Calculated properties

When Mg incorporated on the Ti sublattice (8-fold site) in hexagonal Ti5Ge3 [P63/mcm, #193] (1 in 20) is calculated with GGA-PBEsol, the energy of substitution is 1.61 eV.

We ran GGA-PBE on the (0001) facet of C40 TaSi2 [P6422, #181] (10.9 Å film) and found that its near-Fermi-level density of states (DOS, window half-width ≈ 0.2 eV) is 0.708 states/eV per atom.

When tetragonal ordered Ge0.5Si2.5N4 [I-4, #82] is calculated with GGA-PBE, the computed largest energy gap near the Fermi level is 3.486 eV and the computed energy of the lowest unoccupied state relative to the highest occupied state is 3.486 eV.

When the (11-20) facet of trigonal MgCdZn2O4 [P3m1, #156] (5.0 Å film) is calculated with GGA-PBE, the ionization potential (IP) is 5.69 eV.

When the (110) facet of monoclinic ordered Si0.5Ge0.5 [C2/c, #15] (9.9 Å film, hydrogen-capped) is calculated with GGA-PBEsol, the conduction band minimum below the vacuum level is 3.47 eV.

When the (001) facet of tetragonal ScZr2C3 [I4/mmm, #139] (6.9 Å film) is calculated with LDA, the near-Fermi-level density of states (DOS, window half-width ≈ 0.2 eV) is 0.471 states/eV per atom.

We ran LDA on a neutral Se-site vacancy (site 3 of 3) in trigonal ordered WS0.5Se1.5 [P3m1, #156] (24-atom cell) and found that its computed largest energy gap near the Fermi level is 0.214 eV and its computed energy of the lowest unoccupied state relative to the highest occupied state is 0.214 eV.

We ran r²SCAN+D3(BJ)-ATM on SrCaTi2O6 [I-42m] and found that its volume is 11.5 A^3/atom.